Simulation summary

Cu₂HgSSe₃Si [#8] by r²SCAN → cell volume per atom 22 Å^3/atom
Ca₂CdIn₆ [#164] by HSE06 → E_form -0.3 eV/atom
Nb₅Ni₂ [#139] by MACE-MPA-0 (machine-learned potential) → lowest Γ-point phonon frequency excluding acoustic modes (imaginary reported as negative) 74.07 cm⁻¹
3R-silver indium oxide by PBEsol → E_form -1.1 eV/atom
ordered Ga₀.₅Al₀.₅P₀.₂₅As₀.₇₅ [#156], [0001] axis strained uniaxially by +1% by PET-OMAD-S (machine-learned potential) → cell volume per atom 22 Å^3/atom
CSi₇ [#115] by TPSS → density of states within about 0.2 eV of the Fermi energy 0.038 states/eV per atom
LiTlO [Pmmn] by MACE-MPA-0 (machine-learned potential) (remark: doubtful: it relaxed to a cell whose proportions differ from the given one's by over 8%) → polycrystalline shear modulus in the Voigt-Reuss-Hill approximation 13.78 GPa, Hill-averaged Young's modulus 35.82 GPa, ν_VRH 0.300, longitudinal sound velocity vl (polycrystalline) 2.718 km s⁻¹, vt (polycrystal) 1.452 km s⁻¹, ΘD (elastic) 180.2 K
Sn5Ge4Si3 [P3m1] by PET-OMat-S (machine-learned potential) → K0 48 GPa
MgAu5Hg2 [I4/mmm] by vdW-DF3-opt2 → cell volume per atom 18 Å^3/atom
CuMg₂Ru [#123], under biaxial strain of +3% in the (110) plane, other dimensions fixed by HSE06 → theoretical band-gap energy 0.0 eV
oxygen [#139], at 4 GPa, starting from the Fmmm structure by rev-vdW-DF2 (remark: doubtful: the cell's symmetry or starting geometry may have kept it from a lower structure) → density of states within about 0.2 eV of the Fermi energy 0.380 states/eV per atom, average vF 5.655 10⁵ m/s, ΔH relative to I4/mmm 0.030 meV per atom
Cd6S2SeTe3 [C2/m] by r²SCAN → theoretical density 6.730 g/cm^3, mean nearest-neighbour (NN) spacing 2.844 Å, a-axis length 7.109 Å, cell length b 12.31 Å, c 7.169 Å, angle between the a and c axes of the conventional cell 109.3 degrees
Co₃NiPt [#160], uniaxial [010] strain of +1.5%, laterally clamped by PBEsol+DMFT → theoretical band-gap energy 0.0 eV
Hf₂La₂O₅Se₂ [#139] by r²SCAN → E_form -3.4 eV/atom
GeSc₂Te₄ [#82] by PET-MAD-S 1.6 (machine-learned potential) → K0 19 GPa
MnPtSSe₃ [#6], magnetic moments in a 120° spiral by HSE06 → theoretical band-gap energy 0.0 eV